With CCSD(T)//ωB97X-D3(BJ), we obtain for the gas-phase oxidative addition RuCl2(CO)2 + H2 → RuH2Cl2(CO)2 (remark: the same calculation in ωB97M-V missed its lab check on transition metals' reaction enthalpies; a species has a lower, rearranged form) a ΔH_rxn at 298 K of -14.5 kJ mol⁻¹.